formula & symmetry & theory & result \\
\hline
tetragonal V3Te2 & I4/mmm & r2SCAN+rVV10 & average volume per atom 19.8 Å^3/atom \\
tetragonal Ga2SiSe & I-42d & the study of doping limits (r2SCAN, against HSE06's band edges) & CBM energy minus n-type Fermi-level pinning energy 0.486 eV; EF − EV at the p-type doping limit 0.34 eV \\
monoclinic Ti4NbTe8 & C2/m & DFT-r2SCAN & average volume per atom 26.7 Å^3/atom \\
tetragonal Zr4NbGa3(001) & I4/mcm & DFT-r2SCAN & workfunction 3.83 eV \\